Calculated properties

Crystal, Space group, System, expt., Functional, Remark, γ_surf [J m-2]
fcc Ba, -, "(111) facet, 7.1 Å film", -, MS2, -, 0.3
CoCu, P-3m1, "(10-10) facet, 6.5 Å film", -, MEAM (force field), -, 1.6
Sc2InAl3N6, P31m, "(10-10) surface, 9.8 Å film", -, DFT-PBEsol, -, 1.5
Sc4O3Se2S, C2, "(100) facet, 13.2 Å film", -, r2SCAN+D3(BJ), "doubtful: the cells may differ in a second way, such as a distortion that only some of them made, so their differences needn't come from the stated change", 0.2
HgZnSSe, P3m1, "(11-20) surface, 10.1 Å film", -, SevenNet-l3i5 (machine-learned potential), -, 0.1
TiMoAl4, P2/m, "(100) facet, 6.1 Å film", -, DFT-PBE, -, 1.7
TaWGe2Si2, Amm2, "(010) facet, 4.6 Å film", -, DFT-PBE, doubtful: it includes the strain energy of another functional's geometry, 1.7
Ag2Ni3Sn2, Cm, "(010) facet, 10.0 Å film", -, MACE-MPA-0 (machine-learned potential), -, 0.9
PdSeS, Pca2_1, "(100) facet, 8.8 Å film", -, DFT-PBE, -, 0.4
corundum-type In2S3, -, "(0001) facet, 11.9 Å film", -, PET-MAD-S 1.6 (machine-learned potential), -, 0.2
PbSnS2, Amm2, "(010) facet, 8.1 Å film", -, DFT-r2SCAN, -, 0.3
CSi2, C2/m, "(010) surface, 6.5 Å film", -, PET-OMAD-S (machine-learned potential), -, 1.5
Fe2CuNi, P4/mmm, "(110) surface, 5.4 Å film", -, PET-OMat-S (machine-learned potential), -, 2.2
B3 TiC, -, "(110) facet, 8.3 Å film", TiC (Fm-3m): mean surface energy = 1.19 J/m² (face), DFT-r2SCAN, doubtful: it includes the strain energy of another functional's geometry, 2.1
zinc-blende GaP, F-43m, "(110) facet, 7.8 Å film", "surface energy = 1.9 J/m² (zinc-blende, (110) face)", PET-OMat-S+D3(BJ) (machine-learned potential), -, 1.0
CsCl-type HfRu, -, "(110) facet, 11.3 Å film", -, PET-MAD-S 1.6 (machine-learned potential), -, 2.6
AgPS3, C2/m, "(110) facet, 17.0 Å film", -, vdW-DF-cx, doubtful: it includes the strain energy of another functional's geometry, 0.2
beta-Si3N4, -, "(0001) facet, 5.8 Å film", "Si3N4 (phase not stated): mean surface energy = 1.8 J/m² (powder, clean, not oxidised)", rev-vdW-DF2, doubtful: it includes the strain energy of another functional's geometry, 2.9
Ag, Fm-3m, "(110) surface, 13.2 Å film", Ag (Fm-3m): mean surface energy = 1.12 J/m² (polycrystal), DFT-PBE, -, 0.9
Cu2SnS3, Cc, "(010) surface, 11.4 Å film", -, MACE-MPA-0 (machine-learned potential), -, 0.4
Ni3Sn, P63/mmc, "(0001) surface, 8.5 Å film", -, PET-MAD-S 1.6 (machine-learned potential), -, 1.6
LiAlO2, P41212, "(001) surface, 11.0 Å film", -, MACE-MPA-0 (machine-learned potential), -, 1.5
zinc-blende HgSe, F-43m, "(110) facet, 11.1 Å film", -, PET-MAD-S 1.6 (machine-learned potential), -, 0.2
CsLiS, P63/mmc, "(11-20) surface, 4.3 Å film", -, PET-OMAD-S (machine-learned potential), -, 0.3